At the DFT (LDA) level, rock salt Al0.67Sc0.33N with Ca on 4.17% of the cation sites and Ti on 4.17% of the cation sites (stress-free, one quasi-random Al28Sc16Ti2Ca2N48 cell) (remark: the same calculation in HSE06 missed its lab check) shows a computed band gap (counting any defect levels) of 0.8 eV.
According to HSE06 on r2SCAN+rVV10 geometries, layered hexagonal (held flat) AlN with Mg on 25% of the cation sites and Hf on 25% of the cation sites, with the dopants confined to every second basal plane (variable-cell relaxation to zero stress, Al₂₄Mg₁₂Hf₁₂N₄₈ supercell) (remark: this method missed its lab check) has a computed band gap (counting any defect levels) of 3.0 eV.
According to DD-PBE0 on r2SCAN+rVV10 geometries, SrHfO₃ perovskite with 2 Na on Sr sites and 1 oxygen vacancy per 8 f.u. (lowest in energy of the configurations tested, no applied stress, space group Pm) (remark: not checked against measurements) has a computed band gap of 4.9 eV.
At the HSE06 on r2SCAN+rVV10 geometries level, Sr- and Ta-codoped o-ZrO₂ (Pca2₁), Sr at 6.25% and Ta at 12.5% of the cation sublattice (at zero stress, one Zr₂₆Ta₄Sr₂O₆₄ SQS realization, spatially uniform switching, roles of polar and spacer layers exchanged) (remark: the band's highest image may be no saddle; another path to the same state is lower) shows a computed band gap (at the transition state) of 5.3 eV.